Simulation summary

| formula | space group | functional | remark | energy of mixing from CrS2 and CrSe2 in the P63/mmc structure [meV/atom] |
|---|---|---|---|---|
| ordered CrSe₀.₂₅S₁.₇₅ | Cm, monoclinic | LDA | doubtful: it includes the strain energy of another functional's geometry | 2.144 |